{"formula": "TiSi2", "sg": "Cmcm", "case": "I trapped at a vacancy of Ti, I next to 10 Si and 3 Ti, one Si atom moved from its own site to a site of Ti, including the vacancy's formation, I taken from HI with release of H2, removed Ti referred to the pure element", "xc": "r2SCAN+rVV10 on rescaled r2SCAN geometries", "remark": "not checked against measurements", "solution energy (without zero-point energy) [eV]": 8.35, "solution energy (with zero-point energy from r2SCAN) [eV]": 8.37}
{"formula": "amorphous 1:1:2 indium-gallium-zinc oxide", "case": "Zn atom (bonded to 4 O; to 5 O without the defect; 2.61 Å from the defect) at interstitial H (charge -1; as a hydroxyl; nearest metals Zn at 2.5 Å, Zn at 2.6 Å, Zn at 2.6 Å, Zn at 2.6 Å and In at 2.7 Å)", "xc": "HSE06 on r2SCAN geometries", "remark": "such values missed their lab check; a learned potential made the glass; it may ionize in a larger cell; metals trap two of the electrons, and in HSE06 such forms are almost never as stable as charge +1; includes a lasting rearrangement of the glass; the sign means little, as η is near 1", "quadrupole coupling C_Q of ⁶⁷Zn [MHz]": 22.9}
{"formula": "TiCl₂(ads) → TiCl(ads) + Cl(ads) on Ti₅Si₃(0001) with mixed Si/Ti termination", "xc": "r2SCAN+rVV10//rev-vdW-DF2", "remark": "the same calculation in rev-vdW-DF2 missed its lab check; run without spin, with rev-vdW-DF2's change with spin added; the program warned about an electronic state", "activation barrier from the adsorbed reactant [eV]": 0.39}
{"formula": "amorphous In-Ga-Zn oxide (In:Ga:Zn = 2:1:3)", "case": "O atom (bonded to 2 In and 1 Zn; 3.53 Å from the defect) at an O vacancy holding two H (charge 0; as two H on metals; the missing O was bonded to 4 In; nearest metals In at 2.2 Å, In at 2.3 Å, In at 2.4 Å, In at 2.8 Å and Zn at 3.0 Å)", "xc": "LAK on r2SCAN geometries", "remark": "such values missed their lab check; a learned potential made the glass", "quadrupole coupling C_Q of ¹⁷O [MHz]": 3.67}
{"formula": "hydroxylated bixbyite In₂O₃(111) with 3.4 bridging OH/nm²", "case": "reaction O-H* + O-InMe(dmp)* → (O)2In(dmp)* + CH4 (later ligand exchange; following O-H* + InMe2(dmp) → O-InMe(dmp)* + CH4; the grafted In is bonded to one O and one OH of the surface; dmp = 3-dimethylaminopropyl), 1.78 nm² cell", "xc": "RPBE//r2SCAN+rVV10", "remark": "not checked against measurements; may be largely strain", "reaction energy (to the separated products) [eV]": 0.96, "reaction energy (to the adsorbed products, before desorption) [eV]": 1.06, "desorption energy of the gaseous product [eV]": -0.10}
{"formula": "monoclinic HfO2", "sg": "P21/c", "case": "interstitial F, charge -1, no free-carrier scattering, 1e20 defects/cm³, averaged over directions", "xc": "HSE06 (partly with r2SCAN force constants) + T-matrix and Boltzmann transport", "remark": "the same calculation in r2SCAN missed its lab check on dopants that give free carriers; the defect's scattering is probably a little low; the host's anharmonic force constants fit less well than usual", "reduction of the lattice thermal conductivity at 300 K [%]": 19, "added thermal resistivity at 300 K [m K/kW]": 18}
{"formula": "β-Si₃N₄(101̄0) with 4.5 NH₂/nm² and 4.5 NH/nm²", "case": "band of the Si-N stretch of NH2 bonded to Si (mixed with the motion of the slab's own bonds; one mode per cell) at the reacting site after the step N-H* + SiMe3(NMe2) → N-SiMe3* + HNMe2, 1.3 nm² cell", "xc": "HSE06-D3(BJ)", "remark": "not checked against measurements; the product may have lower forms", "infrared intensity (per cell, field normal to the surface) [km/mol]": 7.1}
{"formula": "the gas-phase dissociative ionization e⁻ + Y(NH2)(NMe2)2 → Y(NMe2)2 + NH2⁺ + 2 e⁻", "xc": "PBE0-D3(BJ)//ωB97X-D3(BJ)", "remark": "not checked against measurements", "thermochemical threshold energy at 0 K [eV]": 15.08}
{"formula": "amorphous In-Ga-Zn oxide (In:Ga:Zn = 10:1:1)", "case": "In atom (bonded to 5 O; 3.57 Å from the defect) at interstitial H (charge -1; as a hydroxyl; nearest metals In at 2.6 Å, In at 2.6 Å, In at 2.7 Å, In at 2.8 Å and In at 3.1 Å)", "xc": "LAK on r2SCAN geometries", "remark": "such values missed their lab check, which had only other elements; a learned potential made the glass; it may ionize in a larger cell; metals trap two of the electrons, and in HSE06 such forms are almost never as stable as charge +1", "quadrupole coupling C_Q of ¹¹⁵In [MHz]": 199}
{"formula": "copper substituted for nickel at the (111) twin boundary in MnP-structured NiSi", "case": "0.88 solute atoms per nm²", "xc": "r2SCAN + Landauer transport", "remark": "this method missed its lab check on pure metals' clean boundaries; may not be converged", "specific resistance added to the clean boundary's [fΩ m²]": -0.020, "specific resistance [fΩ m²]": 1.53, "mean electron reflection probability [%]": 48.4, "Landauer conductance per area [×10¹⁵ S/m²]": 0.3160}
{"formula": "α-cristobalite SiO₂(101) surface with 4.9 single silanol groups per nm²", "case": "band of the skeletal bend at CH bonded to two C and Hf (mixed with the bend of CH bonded to two C and Hf; skeletal bend at Hf bonded to 11 C and O; the higher in wavenumber of 2 such; 4 modes per cell) at the reacting site after the step O-H* + HfCp2Me2 → O-Hf(C5H5)2Me* + CH4, 1.6 nm² cell", "xc": "r2SCAN+rVV10", "remark": "such values missed their lab check in r2SCAN+rVV10; the product may have lower forms", "harmonic wavenumber (intensity-weighted mean) [cm-1]": 859, "harmonic wavenumber with D in place of H [cm-1]": 797}
{"formula": "amorphous 2:3:1 indium-gallium-zinc oxide", "case": "O atom (bonded to 1 In and 2 Ga; 3.75 Å from the defect) at an O vacancy holding two H (charge +2; as one H on metal and a hydroxyl; the missing O was bonded to 2 In and 1 Ga; nearest metals Ga at 1.8 Å, In at 2.1 Å, In at 2.5 Å, Ga at 2.9 Å and Zn at 3.1 Å)", "xc": "HSE06 on r2SCAN geometries", "remark": "such values missed their lab check; a learned potential made the glass", "quadrupole coupling C_Q of ¹⁷O [MHz]": 4.71}
{"formula": "hexagonal GaN", "case": "interstitial Na (Naᵢ), charge +1, no free-carrier scattering, 1e20 defects/cm³, averaged over directions", "xc": "PBEsol (partly with r2SCAN force constants) + T-matrix and Boltzmann transport", "remark": "the same calculation in r2SCAN missed its lab check on dopants that give free carriers; the defect's scattering is probably a little low", "lattice thermal conductivity at 300 K (free paths limited by boundaries to 20 nm) [W/(m K)]": 15.1, "lattice thermal conductivity at 300 K (free paths limited by boundaries to 100 nm) [W/(m K)]": 32.9, "lattice thermal conductivity at 300 K (free paths limited by boundaries to 1000 nm) [W/(m K)]": 70.5}
{"formula": "HfF4(100)", "case": "ligand transfer F* + BCl3 → Cl* + BFCl2, which hands Cl to a top Hf atom (originally bonded to 6 F; already with 1 Cl in place of as many F), 1.52 nm² cell", "xc": "r2SCAN+rVV10", "length of the new Cl-Hf bond in the product [Å]": 2.63}
{"formula": "a-InZnO (In:Zn = 2:1)", "case": "In atom (bonded to 6 O; 2.82 Å from the defect) at interstitial H (charge +1; as a hydroxyl; nearest metals In at 2.6 Å, In at 2.7 Å, In at 2.8 Å, In at 2.9 Å and In at 3.0 Å)", "xc": "LAK on r2SCAN geometries", "remark": "such values missed their lab check, which had only other elements; a learned potential made the glass; the sign means little, as η is near 1", "quadrupole coupling C_Q of ¹¹⁵In [MHz]": -105}
{"formula": "reaction InF₃(g) + SiH₂Cl₂(g) → In(SiHCl₂)F₂(g) + HF(g)", "xc": "ωB97X-D3(BJ)", "reaction entropy at 298 K and 1 bar [J/(mol K)]": -9.1, "zero-point contribution to the reaction enthalpy [kJ/mol]": -0.2}